Within PBEsol, the (10-10) hexagonal MnFrBr3 surface (P6_3/mmc, hexagonal) (19.8 Å thick) (remark: not the ground state) is found to have an ionisation energy of 4.36 eV.

A neutral Al-on-Ge antisite defect in tetragonal AlFe2Ge (P4/mmm, tetragonal) (32-atom host supercell) was studied in LDA, where its electronic density of states near the Fermi level (within about 0.4 eV) equals 0.908 states/eV per atom, its electron spin polarization in an energy window around EF equals -19.57 % and its maximum spin magnetic moment on a single atom equals 0.265 Bohr magnetons.

Within r2SCAN, a Pb substitutional on Sn in hexagonal SnNiLa3 (P6_3/mmc, hexagonal) (sublattice concentration 1/6) (remark: doubtful: the cells may differ in a second way, such as a distortion that only some of them made, so their differences needn't come from the stated change) is found to have a length of lattice vector a of 7.532 Å, a unit cell dimension c of 5.887 Å, an avg. dopant–NN distance (12 neighbors) of 3.715 Å and a relative variation of the volume per atom of 1.052 %.

A neutral Pt-on-Zn antisite defect (site 2 of 2) in tetragonal Zn3Pt12Nb (P4/mmm, tetragonal) (32-atom host supercell) was studied in r2SCAN, where its electronic density of states near the Fermi level (within about 0.4 eV) equals 0.729 states/eV per atom.

Within HISS, the (110) surface of FeRhCoGa (F-43m) (6.2 Å film) (remark: doubtful: the cells may be in different spin or electronic states, so their differences needn't come from the stated change) is found to have an electronic density of states near the Fermi level (within about 0.2 eV) of 0.283 states/eV per atom, an electron spin polarization in an energy window around EF of 17.06 % and a maximum spin magnetic moment on a single atom of 3.478 Bohr magnetons.

Within HSE06, the (010) orthorhombic WLa2N4 surface (Fddd, orthorhombic) (10.6 Å thick) is found to have a computed bandgap of 2.16 eV.

Within r2SCAN+rVV10, a S substitutional on F in tetragonal Y2SrF8 (P4/mmm, tetragonal) (sublattice concentration 1/24) is found to have an energy of substitution of 5.71 eV.

Within r2SCAN, substitutional Mg in bcc Fe (sublattice concentration 1/32) is found to have a length of lattice vector a of 2.878 Å, an avg. dopant–NN distance (8 neighbors) of 2.551 Å and a relative variation of the volume per atom of 1.142 %.

monoclinic Nb2Al2SrBaO10 (C2, monoclinic) was studied in ωB97X, where its computed bandgap equals 9.81 eV.

A neutral Ru-on-Al antisite (4-fold site) in RuPtAl4 (R-3m) (24-atom cell) was studied in r2SCAN, where its average outward relaxation of the first-neighbor shell around the defect equals -0.019 Å and its maximum host-atom displacement equals 0.115 Å.

A thin film exposing the (10-10) face of Cu5Au (~12 Å thick ({11-20} of the parent hexagonal lattice), outermost Cu replaced by Zn) was studied in HSE06, where its work function φ equals 3.92 eV.

Within HSE06, a neutral missing Te atom (site 4 of 6) in trigonal Hg5CdTe6 (P3m1, trigonal) (pure-element reservoirs, 36-atom supercell) (remark: doubtful: it includes the strain energy of another functional's geometry) is found to have a defect formation energy of 1.61 eV.

Within r2SCAN, tetragonal TaSmNaKO5 (P4/nmm, tetragonal) is found to have a maximum spin magnetic moment on a single atom of 5.009 Bohr magnetons.

A neutral Ir-on-Pt antisite in IrPt3 (Pm-3m) (32-atom cell) was studied in r2SCAN, where its electronic density of states near the Fermi level (within about 0.4 eV) equals 1.337 states/eV per atom.

the (010) monoclinic Si surface (P2_1/m, monoclinic) (H-terminated 9.6 Å slab) was studied in PET-MAD-S 1.6 (machine-learned potential), where its surface energy referenced to the bulk and molecular H2 equals 0.183 J/m².

triclinic ordered Hf3Te0.75S0.25 (P1, triclinic) was studied in r2SCAN, where its crystal density equals 12.50 g/cm³, its average nearest-neighbor distance equals 2.785 Å, its length of lattice vector a equals 5.472 Å, its b-axis length equals 8.300 Å, its unit cell dimension c equals 8.334 Å and its mean separation ⟨d⟩ between tellurium and its 9 closest neighbors equals 2.920 Å.

Within PBEsol+DMFT, the neutral C interstitial in hexagonal Cr6ZrP4 (P-6m2, hexagonal) (33-atom host supercell) is found to have a largest persistent d-electron local moment in the paramagnet of 1.080 Bohr magnetons and a largest instantaneous d-shell moment m_inst of 2.213 Bohr magnetons.

the (010) double perovskite RhLa2MgO6 surface (5.6 Å thick) was studied in r2SCAN, where its E_vac − E_CBM equals 4.73 eV.

Y substituting for Ti in half-Heusler TiPtGe (F-43m) (1 in 8) was studied in B3PW91, where its computed max. energy gap near EF equals 1.307 eV and its computed energy of the lowest unoccupied state relative to the highest occupied state equals 0.000 eV.

Within PBEsol, Ti8AlSb2 (C2/m) is found to have a formation enthalpy of -0.34 eV atom⁻¹.

Within HSE06, cubic MnWTa2 (Fm-3m, cubic) is found to have a computed bandgap of 0.00 eV.

The (010) face of cobaltite (CoAsS) (11.0 Å thick) was studied in LDA (remark: doubtful: the gap is so narrow that the bands may be crossed or inverted), where its computed direct gap Eg,dir equals 0.155 eV.

the (100) tetragonal AlIn4P4Sb surface (I-4m2, tetragonal) (6.3 Å thick) was studied in PBEsol (remark: doubtful), where its work function φ equals 4.72 eV.

Within PBEsol, a (110) film of NbWMo (about 8 Å thick ({10-10} on the underlying hexagonal axes), with Al for the outermost W) is found to have an average nearest-neighbor distance of 2.658 Å, a separation of the outermost nuclei along the surface normal of 6.292 Å and a dNN between a substituted site and the rest of the film of 2.692 Å.